Computed values

hybrid DFT (HSE06) predicts that RuMo2Te4 [P-1, No. 2] has a computed minimum direct energy gap of 0.44 eV.